DFT results

r²SCAN+rVV10 with HSE06 band edges predicts that I4/mmm In(101) on F-43m ZnSe(110) (remark: this method failed a lab check: a barrier's change between two metals on one substrate) has an n-type SBH of 0.99 eV and a p-type SBH of 1.35 eV. As measured, In on ZnSe has a Schottky barrier for electrons of 0.91 eV (300 K, n-type, highest reported value).
r²SCAN with HSE06 band edges gives Mg5Ga2 on c-BN(001) (remark: this method failed its lab check) an n-type SBH of 3.06 eV and a p-type SBH of 2.73 eV.